First-principles data

[r2SCAN meta-GGA] Mo (bcc) sigma-5 (210)[001] symmetric tilt boundary containing Br, A = 0.89 nm² per solute (remark: only its sign was checked against measurements): Rice-Wang change in work of separation per solute atom, solute left in its as-cleaved position (negative if embrittling) = -4.18 eV, Δ(2γ_int), solute left at its as-cleaved site = -0.75 J/m2
[RPBE] Sn substituting for Co at the coincidence interface of Si-terminated CoSi2(111) with β-Si3N4(0001), one solute atom per 0.49 nm², matched at 4:1 surface cells, rotated by 0°, Si3N4 strained by -1.2% and -1.2% (remark: the same calculation in r2SCAN missed its lab check; an idealized interface, with no sites tried inside the Si3N4; depends on the coverage, as the cell is narrow; the fracture surfaces are metastable): ΔW_sep per solute atom (Rice-Wang), solute on the CoSi2 fracture surface, negative for embrittlement = -1.37 eV
[r2SCAN meta-GGA] interfacial In in the Cu(111)/Si3N4(0001) coincidence interface (beta polymorph of Si3N4), area per solute 0.50 nm², supercell with 9:1 surface cells, rotation angle 0°, in-plane strains in Si3N4 of -0.3% and -0.3% (remark: this method missed its lab check; an idealized interface, with no sites tried inside the Si3N4; the conductor would break within itself first; the fracture surfaces are metastable; holds only for this coverage, as the guest rebuilds the face; includes a transfer of charge that parted faces wouldn't have): ΔW_sep per solute atom (Rice-Wang), solute on the Si3N4 fracture surface, negative for embrittlement = -0.88 eV, W_sep(segregated) − W_sep(clean) per unit area, solute on the Si3N4 fracture surface = -0.28 J/m2
[RPBE] P-for-Al substitution at the CSL interface of Al3Sc(111) and Ti-terminated TiN(111), area per solute 0.87 nm², supercell with 1:4 surface cells, rotation angle 0°, in-plane strains in TiN of -3.4% and -3.4% (remark: the same calculation in r2SCAN missed its lab check; an idealized interface, with no sites tried inside the TiN; the conductor would break within itself first): ΔW_sep per solute atom (Rice-Wang), solute on the TiN fracture surface, negative for embrittlement = -0.65 eV
[DFT (PBEsol)] Ge substituting for Ru at the Σ3 (111)[1-10] symmetric tilt grain boundary in CsCl-type RuAl, one solute atom per 0.62 nm² (remark: not checked against measurements; may depend strongly on the coverage; the fracture surfaces are metastable): change in ideal work of separation per segregant atom, Rice-Wang thermodynamic model, segregant at its most favourable site on either fracture surface (negative if embrittling) = -2.73 eV
[r2SCAN meta-GGA] Ru-for-Ni substitution at the Σ11 (113)[1-10] symmetric tilt grain boundary in cubic fluorite-type NiSi2, A = 0.72 nm² per solute (remark: not checked against measurements; the cut leaves faces that lie above the crystal's plain ones): Rice-Wang change in work of separation per solute atom, solute left in its as-cleaved position (negative if embrittling) = 0.85 eV, Δ(2γ_int), solute left at its as-cleaved site = 0.19 J/m2, E_seg^FS (substitutional in bulk NiSi2 → as-cleaved surface site, negative = bound) = 0.74 eV
[r2SCAN meta-GGA] interfacial Mn at coincident Rh(111)/Ti(0001), solute coverage 1 atom per 1.00 nm², 16:13 coincidence cell, 13.9° rotation, Ti strained 1.6% and 1.6% (remark: this method missed its lab check; an idealized interface, with no sites tried inside the Ti; the conductor would break within itself first): change in ideal work of separation per segregant atom, Rice-Wang thermodynamic model, segregant on the Rh fracture surface (negative if embrittling) = -0.26 eV, Δ(2γ_int), solute on the Rh fracture surface = -0.04 J/m2
[DFT (PBEsol)] Cu solute in the Σ19 (331)/[1-10] symmetrical tilt grain boundary of fcc Al, A = 0.87 nm² per solute (remark: only its sign in r2SCAN was checked against measurements): change in ideal work of separation per segregant atom, Rice-Wang thermodynamic model, segregant at its most favourable site on either fracture surface (negative if embrittling) = 0.28 eV
[r2SCAN meta-GGA] Be at the coincidence interface of Cu(111) with Ru(0001), one solute atom per 0.72 nm², matched at 13:12 surface cells, rotated by 16.1°, Ru strained by -2.7% and -2.7% (remark: this method missed its lab check; an idealized interface, with no sites tried inside the Ru; the conductor would break within itself first): change in ideal work of separation per segregant atom, Rice-Wang thermodynamic model, segregant on the Ru fracture surface (negative if embrittling) = 0.54 eV, Δ(2γ_int), solute on the Ru fracture surface = 0.12 J/m2
[RPBE] interfacial Ni at coincident Cu(111)/w-AlN(000-1) (N-terminated), area per solute 0.72 nm², supercell with 13:9 surface cells, rotation angle 13.9°, in-plane strains in AlN of -2.2% and -2.2% (remark: the same calculation in r2SCAN missed its lab check; an idealized interface, with no sites tried inside the AlN; the cell's two interfaces act on each other across the thin layer; the conductor would break within itself first; the fracture surfaces are metastable; includes a transfer of charge that parted faces wouldn't have): ΔW_sep per solute atom (Rice-Wang), solute on the AlN fracture surface, negative for embrittlement = -0.77 eV
[DFT (PBEsol)] W substituting for Si at the Σ5 (310)[001] symmetric tilt grain boundary in fluorite CoSi2, one solute atom per 0.89 nm² (remark: not checked against measurements; the fracture surfaces are metastable): Rice-Wang change in work of separation per solute atom, solute left in its as-cleaved position (negative if embrittling) = 0.92 eV
[r2SCAN meta-GGA] W substituting for Co at the coincidence interface of Si-terminated CoSi2(111) with Ta-terminated WC-type TaN(0001), area per solute 0.86 nm², supercell with 7:12 surface cells, rotation angle 10.9°, in-plane strains in TaN of -2.2% and -2.2% (remark: this method missed its lab check; an idealized interface, with no sites tried inside the TaN; the conductor would break within itself first): ΔW_sep per solute atom (Rice-Wang), solute on the CoSi2 fracture surface, negative for embrittlement = 0.92 eV, W_sep(segregated) − W_sep(clean) per unit area, solute on the CoSi2 fracture surface = 0.17 J/m2
[DFT (PBEsol)] Cu in place of Mo at the coincidence heterointerface of tetragonal MoSi2(110) and pure Ti(0001), solute coverage 1 atom per 0.71 nm², 4:9 coincidence cell, 0.1° rotation, Ti strained 2.8% and 2.5% (remark: the same calculation in r2SCAN missed its lab check; an idealized interface, with no sites tried inside the Ti; the conductor would break within itself first): ΔW_sep per solute atom (Rice-Wang), solute on the MoSi2 fracture surface, negative for embrittlement = -0.47 eV
[RPBE] copper solute at the Σ3[1-10](112) symmetrical tilt grain boundary in body-centered cubic tungsten, A = 0.74 nm² per solute (remark: only its sign in r2SCAN was checked against measurements): Rice-Wang change in work of separation per solute atom, solute left in its as-cleaved position (negative if embrittling) = -1.01 eV
[r2SCAN meta-GGA] P on the Ru site at the coincidence interface between RuAl(110) and O-terminated α-quartz SiO2(0001), area per solute 1.26 nm², supercell with 10:6 surface cells, rotation angle 0°, in-plane strains in SiO2 of 1.1% and -1% (remark: this method missed its lab check; an idealized interface, with no sites tried inside the SiO2; the partner has distorted; may not be fully relaxed; the host has moments that may be an artifact; the interface was relaxed in a higher electronic state; the conductor would break within itself first; the fracture surfaces are metastable; the bare oxygen-rich face may have a lower form): ΔW_sep per solute atom (Rice-Wang), solute on the RuAl fracture surface, negative for embrittlement = 0.08 eV, W_sep(segregated) − W_sep(clean) per unit area, solute on the RuAl fracture surface = 0.01 J/m2
[r2SCAN meta-GGA] W at the fcc Ir Σ9 (114)[1-10] symmetric tilt GB, A = 1.25 nm² per solute (remark: only its sign was checked against measurements; the parted cell's thin grains changed as it relaxed): Rice-Wang change in work of separation per solute atom, solute left in its as-cleaved position (negative if embrittling) = 0.80 eV, Δ(2γ_int), solute left at its as-cleaved site = 0.10 J/m2
[r2SCAN meta-GGA] Ru substituting for Co at the B20 CoSi(001)/O-terminated α-quartz SiO2(0001) coincidence interface, area per solute 1.54 nm², supercell with 8:7 surface cells, rotation angle 0°, in-plane strains in SiO2 of 2.9% and 1.8% (remark: this method missed its lab check; an idealized interface, with no sites tried inside the SiO2; the partner has distorted; r2SCAN probably overstates its magnetism; the host has moments that may be an artifact; the interface was relaxed in a higher electronic state; the conductor would break within itself first; the fracture surfaces are metastable; the bare oxygen-rich face may have a lower form): ΔW_sep per solute atom (Rice-Wang), solute on the CoSi fracture surface, negative for embrittlement = -0.12 eV, W_sep(segregated) − W_sep(clean) per unit area, solute on the CoSi fracture surface = -0.01 J/m2
[DFT (PBEsol)] interstitial F at the coincidence interface of RuAl(110) with Ti-terminated TiN(111), one solute atom per 1.64 nm², matched at 13:21 surface cells, rotated by 11.3°, TiN strained by 1.7% and -1.2% (remark: the same calculation in r2SCAN missed its lab check; an idealized interface, with no sites tried inside the TiN; the conductor would break within itself first): ΔW_sep per solute atom (Rice-Wang), solute on the RuAl fracture surface, negative for embrittlement = -1.33 eV
[RPBE] interfacial In in the Ru(0001)/β-Si3N4(0001) coincidence-lattice supercell, area per solute 1.58 nm², supercell with 25:3 surface cells, rotation angle 30°, in-plane strains in Si3N4 of 2.6% and 2.6% (remark: the same calculation in r2SCAN missed its lab check; an idealized interface, with no sites tried inside the Si3N4; the fracture surfaces are metastable): change in ideal work of separation per segregant atom, Rice-Wang thermodynamic model, segregant on the Ru fracture surface (negative if embrittling) = -0.98 eV
[RPBE] H solute in the Σ19 (331)/[1-10] symmetrical tilt grain boundary of fcc Cu, A = 1.11 nm² per solute (remark: only its sign in r2SCAN was checked against measurements): change in ideal work of separation per segregant atom, Rice-Wang thermodynamic model, segregant at its most favourable site on either fracture surface (negative if embrittling) = -0.50 eV
[DFT (PBEsol)] Mg-doped (11-22)[1-100] symmetric tilt GB in hcp Ru, A = 0.95 nm² per solute (remark: only its sign in r2SCAN was checked against measurements): change in ideal work of separation per segregant atom, Rice-Wang thermodynamic model, segregant at its most favourable site on either fracture surface (negative if embrittling) = -1.86 eV
[DFT (PBEsol)] Ta_Si substitutional defect at the (114) symmetric [1-10]-tilt grain boundary in C11b WSi2, A = 0.82 nm² per solute (remark: not checked against measurements; the fracture surfaces are metastable): Rice-Wang change in work of separation per solute atom, solute left in its as-cleaved position (negative if embrittling) = 0.10 eV
[DFT (PBEsol)] Mo(110)/BCC Ta(110) coincidence interface doped with Sn, solute coverage 1 atom per 0.63 nm², 9:8 coincidence cell, 19.5° rotation, Ta strained 1.1% and 1.1% (remark: the same calculation in r2SCAN missed its lab check; an idealized interface, with no sites tried inside the Ta; an atom of the conductor has entered the other material): change in ideal work of separation per segregant atom, Rice-Wang thermodynamic model, segregant on the Mo fracture surface (negative if embrittling) = -2.86 eV
[RPBE] Pt segregant at the Ta-terminated Cu(111)/WC-type TaN(0001) coincidence interface, area per solute 0.66 nm², supercell with 4:3 surface cells, rotation angle 30°, in-plane strains in TaN of -0.6% and -0.6% (remark: the same calculation in r2SCAN missed its lab check; an idealized interface, with no sites tried inside the TaN; the conductor would break within itself first): ΔW_sep per solute atom (Rice-Wang), solute on the TaN fracture surface, negative for embrittlement = -0.79 eV
[DFT (PBEsol)] W substituting for Si at the coincidence interface of C54 TiSi2(001) with Ru(0001), one solute per 0.79 nm² of interface, 1:3 commensurate surface cells, twist angle 29.9°, in-plane strains of 2% and 1.4% in Ru, axes chosen so that a < b < c (remark: the same calculation in r2SCAN missed its lab check; an idealized interface, with no sites tried inside the Ru; the conductor would break within itself first): change in ideal work of separation per segregant atom, Rice-Wang thermodynamic model, segregant on the Ru fracture surface (negative if embrittling) = 1.16 eV
[RPBE] Cu segregant at the Al-terminated Ir(111)/α-Al2O3(0001) coincidence interface, area per solute 0.77 nm², supercell with 3:1 surface cells, rotation angle 30°, in-plane strains in Al2O3 of -1.1% and -1.1% (remark: the same calculation in r2SCAN missed its lab check; an idealized interface, with no sites tried inside the Al2O3; the cell's two interfaces act on each other across the thin layer): change in ideal work of separation per segregant atom, Rice-Wang thermodynamic model, segregant on the Ir fracture surface (negative if embrittling) = -0.01 eV
[r2SCAN meta-GGA] Ta at the coincidence interface of Ir(111) with N-terminated TiN(111), one solute atom per 1.02 nm², matched at 16:13 surface cells, rotated by 13.9°, TiN strained by 0.8% and 0.8% (remark: this method missed its lab check; an idealized interface, with no sites tried inside the TiN): ΔW_sep per solute atom (Rice-Wang), solute on the TiN fracture surface, negative for embrittlement = 1.67 eV, W_sep(segregated) − W_sep(clean) per unit area, solute on the TiN fracture surface = 0.26 J/m2
[DFT (PBEsol)] Nb segregant at the N-terminated Cu(111)/TiN(111) coincidence interface, area per solute 0.66 nm², supercell with 4:3 surface cells, rotation angle 30°, in-plane strains in TiN of -2.4% and -2.4% (remark: the same calculation in r2SCAN missed its lab check; an idealized interface, with no sites tried inside the TiN; may depend strongly on the coverage; the two sides sheared, so it depends on the coverage): change in ideal work of separation per segregant atom, Rice-Wang thermodynamic model, segregant on the Cu fracture surface (negative if embrittling) = 2.55 eV
[r2SCAN meta-GGA] Ge at the Rh Σ3 (112)[1-10] symmetric tilt GB (fcc), A = 0.71 nm² per solute (remark: only its sign was checked against measurements): Rice-Wang change in work of separation per solute atom, solute left in its as-cleaved position (negative if embrittling) = -0.62 eV, Δ(2γ_int), solute left at its as-cleaved site = -0.14 J/m2
[RPBE] Cu substituting for Sc at the coincidence interface of Al3Sc(111) with N-terminated wurtzite AlN(000-1), one solute atom per 1.16 nm², matched at 4:13 surface cells, rotated by 13.9°, AlN strained by 3.2% and 3.2% (remark: the same calculation in r2SCAN missed its lab check; an idealized interface, with no sites tried inside the AlN; the conductor would break within itself first; the fracture surfaces are metastable; includes a transfer of charge that parted faces wouldn't have): ΔW_sep per solute atom (Rice-Wang), solute on the AlN fracture surface, negative for embrittlement = 0.26 eV
[r2SCAN meta-GGA] interfacial Ni at coincident Cu(111)/Ti(0001), solute coverage 1 atom per 0.66 nm², 4:3 coincidence cell, 30° rotation, Ti strained -0.6% and -0.6% (remark: this method missed its lab check; an idealized interface, with no sites tried inside the Ti; the conductor would break within itself first): change in ideal work of separation per segregant atom, Rice-Wang thermodynamic model, segregant on the Ti fracture surface (negative if embrittling) = 0.48 eV, Δ(2γ_int), solute on the Ti fracture surface = 0.12 J/m2
[r²SCAN+rVV10] Mn at the coincidence interface of Cu(111) with two sheets of 2H-MoS2, area per solute 1.04 nm², supercell with 19:12 surface cells, rotation angle 6.6°, in-plane strains in MoS2 of -0.2% and -0.2% (remark: the same calculation in r2SCAN missed its lab check; an idealized interface, with no sites tried inside the MoS2): change in ideal work of separation per segregant atom, Rice-Wang thermodynamic model, segregant on the Cu fracture surface (negative if embrittling) = -0.09 eV, Δ(2γ_int), solute on the Cu fracture surface = -0.01 J/m2